Simulation summary

Formula, Space group, System, Method, Remark, Result
cubic scandium titanium nitride ScTi3N4, "Pm-3m, no. 221", -, DFT-HSE06, -, theoretical band gap 0.00 eV
monoclinic Cu2CdSiS2Te2, "C2, no. 5", -, r2SCAN+D3(BJ)-ATM, -, me* 0.15 m_e
BaZn2AgGa, I4mm, -, DFT-HSE06, -, "near-Fermi-level density of states (DOS, window half-width ≈ 0.4 eV) 0.442 states/eV per atom; highest Γ-point phonon frequency of the simulation cell 178.5 1/cm; formation energy referenced to the I4mm phases of BaZn3Ga and BaAg3Ga -5.286 meV/atom"
trigonal Ta-W-Mo compound TaWMo4, "P-3m1, no. 164", -, PET-OMat-S (machine-learned potential), -, stiffness matrix element C44 120.3 GPa; Poisson's ratio (Voigt–Reuss–Hill average) 0.313; longitudinal acoustic velocity (polycrystalline average) 5.528 km s⁻¹; polycrystalline transverse sound velocity 2.882 km s⁻¹; θD from elastic constants 379.4 K
L12 Ni3Ge, -, -, r2SCAN+rVV10, -, atomic volume 10.9 A^3/atom
hexagonal ordered Si0.5Sn0.5, "P63mc, no. 186", at 2 GPa, PET-MAD-S 1.6+D3(BJ) (machine-learned potential), -, atomic volume 26.2 A^3/atom
rhombohedral In4AlAs4Sb, "R3m, no. 160", -, DFT-PBEsol, -, atomic volume 28.4 A^3/atom
WRu2Ag, Cmcm, -, TM, doubtful: it includes the strain energy of another functional's geometry, E_form 0.35 eV per atom